First-principles data

r2SCAN meta-GGA run on La7O12Y (Pm), under 6 GPa pressure finished: maximum first-shell Y–neighbour separation r_max = 2.595 Å, ΔV/V = -4.584 %
r2SCAN meta-GGA run on InNa4S8ScY2 (C2/m), +1% isotropic strain within the (100) plane finished: maximum first-shell Y–neighbour separation r_max = 2.745 Å, strain perpendicular to the (100) plane = -0.513 %
r2SCAN meta-GGA run on Bi6LaY5 (C2/m), -2.4% uniaxial strain parallel to [100] finished: maximum first-shell Y–neighbour separation r_max = 3.189 Å, average transverse strain = 0.706 %
r2SCAN meta-GGA run on Nb2O12Y5 (C2/m), +1% isotropic strain within the (001) plane finished: maximum first-shell Y–neighbour separation r_max = 2.445 Å, strain perpendicular to the (001) plane = -0.818 %
HSE06+D3 run on Br4LiY (P2/m), -1% uniaxial strain parallel to [010] finished: maximum first-shell Y–neighbour separation r_max = 2.813 Å, average transverse strain = 0.317 %
r2SCAN meta-GGA run on N2ScY (C2/m), -3% uniaxial strain parallel to [010] finished: maximum first-shell Y–neighbour separation r_max = 2.433 Å, average transverse strain = 0.600 %
r2SCAN meta-GGA run on Ge3Y (Cmcm), under 8 GPa pressure finished: maximum first-shell Y–neighbour separation r_max = 3.155 Å, ΔV/V = -7.988 %
HSE06 hybrid DFT run on Y3GaO6 (Cmc21) finished: maximum first-shell Y–neighbour separation r_max = 2.547 Å